a shorted capacitor of tetragonal (P4mm) BaTiO3 (001) on SrO-ended SrRuO3(001) and under Ag(001), 17 cation planes thick, ending in TiO2, cubic perovskite SrRuO3 and fcc Ag strained to fit the film, abrupt single-domain model, polarized away from the top interface; r2SCAN+rVV10 (remark: not checked against measurements; carriers spilled into the film in r2SCAN+rVV10, so barriers and fields reflect a pinned band edge, not the interface); zero-field out-of-plane polarisation of the structure at the centre of the film 35.8 μC/cm²
a Si dangling bond (backed by three O) near the interface of SiO2 on Si0.5Ge0.5(001) strained to Si, 3.6 Å into the amorphous SiO2 from interface 2, total charge 0, reaction: Si• + NH3 → Si-NH2 + H; LC-ωPBE (remark: one path at one site in one model; the bonds that change differ from those named; an end point may not be fully relaxed; more than one step, with one saddle converged; not checked against measurements); apparent activation energy relative to the separated neutral dangling bond and gas-phase NH<sub>3</sub> 0.30 eV
Ru at the Σ9 (114)[1-10] symmetric tilt grain boundary in bcc W, substituting for W, 4.69 solute atoms per nm²; r2SCAN meta-GGA; minimum Ru–W separation 2.51 angstrom; QTAIM (Bader) atomic charge of the Ru solute -0.99 e; grain boundary expansion relative to the clean boundary, measured along the boundary normal -0.17 angstrom
C vacancy near the interface of SiO<sub>2</sub> on the polar faces of 4H-SiC (model 3), 5.8 Å into 4H-SiC from interface 2 (C face, (000-1), 4H-SiC/SiO<sub>2</sub>), site bonded to 4 Si; r2SCAN meta-GGA (remark: one site in one model; a metastable level in HSE06; the same calculation in HSE06 missed its lab check); (0/-1) charge transition level above the VBM of 4H-SiC 2.32 eV; (-1/-2) charge transition level above the VBM of 4H-SiC 2.34 eV
tetragonal SrTiO3 [I4/mcm], Mo on Ti's site, charge 0, spin 1, about C4h symmetry, nucleus: Ti with 6 O at 1.88 to 1.99 Å, 3.9 Å from the atom with the most spin, mean of 2 alike; HSE06 hybrid DFT (remark: hardly checked against measurements for such a metal; much of the isotropic part may be the PAW potential's error; some of the distortion may be the host's own; the orbital term is left out, and may be large); ⁴⁷Ti principal hyperfine coupling constant (smallest in magnitude) 1.54 MHz; principal titanium-47 hyperfine parameter of intermediate magnitude 2.29 MHz; largest-magnitude principal value of the ⁴⁷Ti hyperfine tensor 2.29 MHz; core-polarization contribution to the ⁴⁷Ti isotropic hyperfine coupling 1.84 MHz
amorphous In-Ga-Zn oxide (In:Ga:Zn = 5:1:6), O atom (bonded to 1 In and 3 Zn at 1.91 to 2.05 Å), defect-free, quenched sample 7; HSE06 on r2SCAN geometries (remark: such values missed their lab check; a learned potential made the glass); C_Q (e²qQ/h) of ¹⁷O -3.16 MHz
surface-bound O atom on a slab of TiSi(210) with Si and Ti in the top layer, axes b < c < a, the most weakly bound atom of an adsorbed layer of 5.1 O atoms/nm² (5 per cell), with the others left on the surface, most stable site; rev-vdW-DF2; height of the oxygen atom over the uppermost atoms of the pristine surface 0.80 angstrom; O–Si nearest-neighbour distance 1.72 angstrom; O–Ti nearest-neighbour distance 2.00 angstrom; distance from O to its nearest O neighbor in the adlayer 2.39 angstrom; partial charge on O from Bader analysis -1.37 e
NbN (100) surface, bare before adsorption, with 10.3 × 10¹⁴ H atoms/cm² adsorbed, surface unit cell of 0.78 nm²; r2SCAN+rVV10 (remark: a rebuilt layer, which a real surface needn't reach; from a provisional projection); H-Nb ICOHP (avg.), added H attached to 1 Nb -3.65 eV; average H–Nb ICOBI of added H atoms coordinated to 1 Nb 0.69
the transition state of the gas-phase silylation Sn(N(CH3)2)4 + Si2H6 → Sn(N(CH3)2)3(SiH3) + SiH3N(CH3)2, singlet path; ωB97X-D3(BJ); interatomic distance R(Sn-N) of the cleaving bond 2.15 angstrom; MBO(Sn–N) for the breaking bond 0.53; breaking-bond distance r(Si–Si) 2.56 angstrom; breaking Si···Si Mayer bond order 0.69; d(Sn–Si) of the forming bond 2.99 angstrom; MBO(Sn···Si) for the bond being formed 0.38
4H-SiC [P63mc], B on Si's site next to Be on Si's site, in its lowest form at each charge; r2SCAN meta-GGA (remark: not checked against measurements); acceptor ionization energy (0/−) 0.21 eV; pressure coefficient of ε(0/-1) − E<sub>V</sub> 1 meV/GPa; pressure coefficient of the depth of the (0/-1) charge transition level below the conduction band edge 1 meV/GPa
hydroxylated m-HfO<sub>2</sub>(001) with 7.6 bridging OH/nm², band of the O-H stretch of hydrogen-bonded OH bonded to two Hf (3 modes per cell) at the reacting site before the step O-H* + MoO2Cl2 → O-MoO2Cl* + HCl, 1.1 nm² supercell; r2SCAN+rVV10 (remark: such values missed their lab check in r2SCAN+rVV10); ω<sub>harm</sub> (lowest mode of the band) 3442 cm-1; harmonic frequency ω of the band's highest-frequency mode 3447 cm-1
amorphous HfO2 on amorphous In2O3, added F atom (bonded to 1 In at 2.21 Å and 2 Hf at 2.28 to 2.35 Å; 2.3 Å into the amorphous HfO2 from the interface) at an O vacancy with added F (charge +1; 2.3 Å into the amorphous HfO2 from the interface) in a stack; HSE06 ΔSCF (remark: atoms' shifts narrowly missed their lab check; one small model of the interface); F 1s BE vs. amorphous In<sub>2</sub>O<sub>3</sub> VBM (calibrated to one measured line) 682.65 eV
amorphous Ga-Zn-O with Ga:Zn = 1:2, Ga atom (neighbours O at 1.84, 1.86 and 1.89 Å; H at 1.56 Å; nearest metal Zn at 2.77 Å; 1.56 Å from the defect) at an O vacancy with one H 3.8 Å away (charge -1; as H on metal; the missing O was bonded to 2 Ga and 1 Zn; the metals nearest to the vacant site are Zn at 1.7 Å, Ga at 1.8 Å, Zn at 2.1 Å, Zn at 2.4 Å and Zn at 2.8 Å); HSE06 ΔSCF on r2SCAN geometries (remark: not checked against measurements; a learned potential made the glass; metals trap two of the electrons, and in HSE06 such forms are almost never as stable as charge +1; without the cell's charged background, about 0.2 eV higher per unit of positive charge); XPS chemical shift ΔE<sub>b</sub> of the Ga 2p level relative to its mean in the defect-free film -0.40 eV
zb-GaN:Mg,Sn with Mg on 4.17% and Sn on 4.17% of cation sites, zero external stress, random alloy modelled by one Ga<sub>44</sub>Mg<sub>2</sub>Sn<sub>2</sub>N<sub>48</sub> SQS; HSE06 on r2SCAN+rVV10 geometries (remark: not checked against measurements); total energy relative to the wurtzite structure 28.8 meV per formula unit
GaP [F-43m], recoiling P atom, bonded to 4 Ga, 144-atom cell at 0 K, kicked along [0.32 -0.48 1], 26° from pointing at a bonded neighbour, on a line that passes 1.0 Å from the Ga atom 2.1 Å ahead; r2SCAN molecular dynamics (remark: may be off, as a trajectory didn't conserve energy well); maximum displacement of the primary knock-on atom after a recoil of 39.1 eV 8.05 angstrom
single Au adatom on monolayer h-BN under 3% of biaxial tension; rev-vdW-DF2 (remark: the same calculation in r2SCAN+rVV10 missed its lab check on barriers); lowest hopping diffusion barrier 0.034 eV
TaN(100) (cubic, clean, distorted), F atom (bonded to Ta of the surface; one of 2 alike) of reacted CF2 (split into C (on N and Ta) and 2 × F (on Ta)), coverage = 0.65/nm2; r2SCAN on r2SCAN+rVV10 geometries (remark: the thin slab distorts; the surface is metastable, as it has a lower form; other products may be lower); ground-state partial charge on F from Bader analysis -0.69 e; Bader charge of F with the core hole (hole charge included) 0.00 e; number of electrons gained by the adsorbate on core-hole formation from Bader analysis, which overestimates the charge transfer 0.32
gaseous MoO2(NMe2), name: (dimethylamido)dioxomolybdenum; binary-encounter-Bethe (BEB) theory on G0W0 levels//ωB97X-D3(BJ) (remark: not checked against measurements); total electron-impact ionization cross section at 10 eV 0.122 Å²; total electron-impact ionization cross section at 12 eV 0.641 Å²; total electron-impact ionization cross section at 15 eV 2.15 Å²; total electron-impact ionization cross section at 20 eV 5.50 Å²; total electron-impact ionization cross section at 30 eV 10.4 Å²; total electron-impact ionization cross section at 50 eV 14.8 Å²
adsorbate-free Cu (111) facet, C atom (bonded to O and Co, and to Cu of the surface; one of 4 alike) of intact adsorbed Co2(CO)8, coverage = 1.14/nm2; PBEsol ΔSCF on r2SCAN+rVV10 geometries (remark: its lab check passed, but had no case like this; at best metastable, as a reacted form is lower); E<sub>B</sub>(C 1s) (E<sub>F</sub> = 0, calibrated to one experimental line) 285.96 eV
amorphous In-Ga oxide (In:Ga = 1:2), Ga atom (bonded to 5 O; 3.97 Å from the defect) at an O vacancy (charge +2; the missing O was bonded to 3 Ga; nearest metals Ga at 1.8 Å, Ga at 2.1 Å, Ga at 2.8 Å, In at 3.1 Å and Ga at 3.5 Å); r2SCAN meta-GGA (remark: not checked against measurements; a learned potential made the glass; without the cell's charged background, about 0.2 eV higher per unit of positive charge; with the core hole its sign may differ); Ga 1s XPS binding energy shift (initial-state approximation) referenced to the mean of all Ga sites in the defect-free film 0.12 eV; Ga 1s binding energy shift in the initial-state approximation, relative to the same atom without the defect 0.28 eV
WSe<sub>2</sub>, PKA on the Se sublattice, 2H, PKA with 3 W neighbours, 150 atoms, T = 0 K, r2SCAN+rVV10 lattice, direction [-0.18 -0.82 1 0.12], 50° from the closest bond vector, passing 0.8 Å from the W atom 4.1 Å ahead, one run with E<sub>PKA</sub> = 51.4 eV; PBEsol on r2SCAN geometries (remark: not checked against measurements); total formation energy of the relaxed residual defects 6.29 eV
cubic C [No. 227], native C interstitial neighboring B at a substitutional site, lowest-energy structure taken separately for each charge; HSE06 hybrid DFT; lowest principal value of the defect elastic dipole, q = +1, Fermi energy at the valence-band maximum (expansion positive) 17.2 eV; intermediate principal component of the defect elastic dipole in charge state +1, Fermi energy at the valence-band maximum, positive for a defect that expands the host 27.6 eV; highest elastic dipole principal value for the defect with charge +1, Fermi level at the top of the valence band (expansion positive) 50.6 eV
wurtzite GaN [No. 186], Be in an interstitial position neighboring a B-for-Ga substitution, charge +2, Cs symmetry, local vibrational mode: the 9th highest of 13, in a phonon gap; r2SCAN meta-GGA; KE(defect B)/KE(mode) 0.02; kinetic energy distribution (KED) fraction for one gallium atom 2.45 Å from the defect's beryllium 0.02
trigonal Cu<sub>2</sub>Al<sub>3</sub> [No. 164], Al vacancy neighboring C in an interstitial position, vacant Al 1a site; RPBE (remark: not checked against measurements; a lower pair with a displaced host atom isn't counted; only metastable, as the same atoms are lower as a pair); defect formation energy relative to the lowest-energy C site at the Cu-rich limit where a native defect becomes spontaneous 1.60 eV; defect formation energy relative to the lowest-energy C site at the Al-rich limit where a native defect becomes spontaneous 2.10 eV; ΔE<sub>f</sub> relative to the most stable C site (midpoint chemical potentials) 1.84 eV